DFT results

formula & space group & case & method & frequency at which the normalised accumulated lattice thermal conductivity for 100 nm crystallites reaches 50% [1/cm] & frequency at which the normalised accumulated lattice thermal conductivity for 100 nm crystallites reaches 90% [1/cm] \\
\hline
Pt₂SeS₃ & C2/m & temperature: 300 K & r²SCAN+rVV10 & 84 & 140 \\
TmN & Fm-3m & at 300 K & r2SCAN & 129 & 362 \\
MgZnTe₂ & Pmn2₁ & temperature: 300 K & r²SCAN+rVV10 & 49 & 89 \\
HgCd4Te5 & R3m & at 300 K & r²SCAN+rVV10 & 34 & 81 \\